DFT results

| formula | system | theory | remark | surface binding energy of the adsorbate, Eb (negative if bound) [eV] |
|---|---|---|---|---|
| TiCl4 on H-covered, Si-terminated TiSi2(111) (C54 phase, H coverage 17.6 nm⁻²) | 1.36 nm² cell | r2SCAN+rVV10//rev-vdW-DF2 | the same calculation in rev-vdW-DF2 missed its lab check on clean surfaces; the surface itself rearranges; the layer has a lower arrangement that the search missed; the search may have missed a lower arrangement of the layer; may include a further rebuilding of the surface | -0.45 |